## α-cristobalite SiO2(101) surface with 4.9 single silanol groups per nm², V atom (in ClH2NOV; bonded to O, N and Cl, and to O of the surface) of the adsorbed product of the step O-VOCl2* + NH3 → O-VOCl(NH2)* + HCl (earlier: VOCl3 binds at O-H and loses Cl as HCl), adsorbed at a surface density of 0.61 × 10¹⁴ per cm²
r²SCAN+rVV10 results
remark: the product may have lower forms
r(V-O): 1.60 Å
r(V-N): 1.80 Å
r(V-Cl): 2.16 Å
V–O bond length to the surface: 1.75 Å
perpendicular height above the outermost heavy atom of the adsorbate-free substrate: 1.4 Å